[PBEsol+D3] LiAg3O2 (Ibam), neutral Ag vacancy (8-fold site), 24-atom cell (remark: doubtful): net spin moment of the cell = 0.057 μB, largest spin moment on one atom = 0.008 μB
[MS2] Cs2SiF6 (Fm-3m), (110) surface, 9.4 Å film: ionization energy = 8.05 eV
[GGA-PBE] zinc-blende AlP (F-43m): lattice constant a = 5.505 Å, density = 2.307 g/cm³, mean distance to the nearest neighbour = 2.384 Å, mean distance from P to its 4 nearest neighbours = 2.384 Å; vs measured: a = 5.463 Å (synthesised from stoichiometric elements, X-ray diffraction), density = 2.424 g/cm³ (zincblende, calculated from unit cell)
[revPBE] (111)-oriented L12 ScIn3 surface, 7.7 Å film: density of states within about 0.2 eV of the Fermi level = 0.673 states/eV per atom
[PBE+D3(BJ)] BiSbBr6 (R3), Bi-site Si, 1 in 4: substitution energy = 1.49 eV
[GGA-PBE] (11-20)-oriented VMoN2 surface (P-6m2), 8.5 Å film: density of states within about 0.2 eV of the Fermi level = 0.583 states/eV per atom
[LDA] YAl2Ge2 (P-3m1) (remark: doubtful: it includes the strain energy of another functional's geometry): formation energy = -0.48 eV/atom
[HSE06@PBE] AlB2P2As (P3m1): computed smallest direct gap = 2.276 eV
[LDA] MoSeTe (R3m), two-dimensional (2D) nanosheet, 1 layer (remark: doubtful): ionization energy = 5.81 eV
[GGA-PBEsol] WC-type niobium nitride, Nb-site W, 1 in 18: substitution energy = 1.43 eV
[GGA-PBE] Sc2GaN3 (P-3m1): lattice constant a = 3.161 Å, lattice constant c = 7.588 Å
[GGA-PBEsol] (001)-oriented diiron arsenide surface (P4/nmm), 5.8 Å film: work function = 4.22 eV